First-principles data

TPSS predicts that BaPbTiSnO6 (space group P42/mmc) has a conduction-band effective mass of 0.86 mₑ.
DFT (PBEsol) predicts that InAlO3 (space group #155) has a conduction-band effective mass of 0.25 mₑ.
r2SCAN meta-GGA gives LaScAl2O6 (space group #164) ((10-10)-plane biaxial strain: +1%) a conduction-band effective mass of 2.11 mₑ.
LDA (VWN) predicts that ZrSnS2Se2 (space group #156) (+2% [1-100] uniaxial strain) (remark: doubtful) has a conduction-band effective mass of 0.41 mₑ.
DFT-LDA gives Hf2IrAgSn2 (space group #160) a conduction-band effective mass of 0.44 mₑ.
DFT (PBE) gives GdGa2AlO6 (space group #8) (at the lattice parameters of InGa2AlO6) a conduction-band effective mass of 0.32 mₑ.
DFT (PBE) predicts that GeSi3O8 (space group #5) has a conduction-band effective mass of 0.62 mₑ.
DFT (PBEsol) predicts that cesium strontium chloride (space group #8) has a conduction-band effective mass of 0.41 mₑ.